Simulation summary

At the SG4 level, an aluminum-for-tin substitution in NiAs-type CuSn (P63/mmc) (1 in every 16 substituted) shows a D(E) averaged from about 0.4 eV below to about 0.4 eV above E_F of 0.289 states/eV per atom.
At the DFT-r2SCAN level, the (110) face of RhWTi2 (P4/mmm) (film thickness 6.6 Å) shows a mean nearest-neighbour distance of 2.643 Å, a film thickness measured between the outermost atomic centers of 4.365 Å and a minimum distance between any two atoms of 2.585 Å.